Simulation summary

Formula & Case & Method & Remark & Segregation energy from the film's middle (negative if favorable) [eV per Dy] \\
\hline
vacuum-separated ZrO2 (100) slab containing 6 cation planes and constructed from the non-centrosymmetric orthorhombic structure (space group Pca2_1) & polar axis along c, 1×2 supercell, clean surfaces, 2 Dy substituting for Zr in the second cation layer, 1 O vacancy, both per 51 Å² supercell & PBEsol on r2SCAN+rVV10 geometries & the same calculation in r2SCAN+rVV10 missed its lab check; the doped film is only metastable; the doped film is only metastable with the dopants in the middle; includes a rearrangement of a face with the dopants in the middle & -0.124 \\